{"formula": "CrIn2MnO6", "sg": "P1, No. 1", "xc": "r²SCAN+U", "energy above hull [meV/atom]": 63, "density [g/cm³]": 6.41}